According to r2SCAN+rVV10, ScB12(111) with a Cu(111) overlayer has a closest atomic contact across the interface of 2.09 Å. At the r2SCAN+rVV10 level, Ba3Nb2O8(01-12) with a BaMgF4(010) overlayer shows a work of separation per unit area of 0.940 J/m², a closest atomic contact across the interface of 2.54 Å and an interface dipole (ID) of 0.375 eV. According to PBE0, ordered Mg0.5Zn0.5Be3O4 (I-4m2) has a PBE0 band gap of 7.55 eV. At the r2SCAN+rVV10 with HSE06 band edges level, the ZnGeP2(110)/GaP(110) interface shows a VBO (ZnGeP2 − GaP) of 0.104 eV and a CBO (ZnGeP2 − GaP) of -0.241 eV. At the r2SCAN+rVV10 level, Y2O3(110) with an AgCl(110) overlayer shows a work of separation per unit area of 1.31 J/m², a closest atomic contact across the interface of 2.18 Å and an interface dipole (ID) of 2.47 eV. According to r2SCAN+rVV10, BaSe(100) with a TiTe2(0001) overlayer has a closest atomic contact across the interface of 3.72 Å and an interface dipole (ID) of 0.678 eV. According to r2SCAN+rVV10 with HSE06 band edges, MnAs(10-10)/As2Te3(001) (remark: this method failed a lab check: a barrier's change between two metals on one substrate) has a Schottky barrier to the conduction band of 0.230 eV and a Schottky barrier to the valence band of 0.435 eV. At the r2SCAN+rVV10 level, Fm-3m MgO(100) on P-4m2 InGaAs2(001) [zincblende (100)] shows a work of separation per unit area of 0.673 J/m², a closest atomic contact across the interface of 2.02 Å and an interface dipole (ID) of -1.85 eV.